Simulation summary

crystal  space group  theory  width of hyperbolic range [eV]  mean interband ε2 from 800 to 2500 nm
CaPd2In  P63/mmc  DFT-r2SCAN  0.00  21
La4AgN  Pmmn  DFT-r2SCAN  0.00  32
CaCu10In  Pmmm  DFT-r2SCAN  0.00  42
Sc4AgAl3  P4/mmm  DFT-r2SCAN  0.00  31
Zr3Ti4  P63/m  DFT-r2SCAN  0.00  54
ZrPd3In2  P4/mmm  DFT-r2SCAN  0.00  29
BaMgZn2Al  I-4m2  DFT-r2SCAN  0.00  32
Sr2Rh3PdGa4  P-4m2  DFT-r2SCAN  0.00  45
CaCoNiB2  I-4m2  DFT-r2SCAN  0.00  19
In4As3Se  I-42m  r2SCAN+rVV10  0.00  1.1
Mg2RuGa6  P-3m1  DFT-r2SCAN  0.00  51
CoAgZn6  P4/mmm  DFT-r2SCAN  0.00  37
SrLaSeS  R3m  r2SCAN+rVV10  0.00  3.8
PtCuAl  C2/m  DFT-r2SCAN  0.00  29
ScNiIr2  P4/mmm  DFT-r2SCAN  0.00  56
CaCo2Ga  R-3m  DFT-r2SCAN  0.69  12
CaMgCuAl  C2/m  DFT-r2SCAN  0.00  43
Tl2Pb7  P-31m  DFT-r2SCAN  0.00  35
Nd2MgNi2  P4/mbm  DFT-r2SCAN  0.00  47
Cu2Au4Zn5  P2/m  DFT-r2SCAN  0.00  31
Ca2NiZn2  C2/m  DFT-r2SCAN  0.00  36
Ni3Pt2Ga8  Cmmm  DFT-r2SCAN  0.00  40
ZnIn6Sn  C2/m  DFT-r2SCAN  0.00  66
Ni3Cu3Al2  Pmmm  DFT-r2SCAN  0.00  51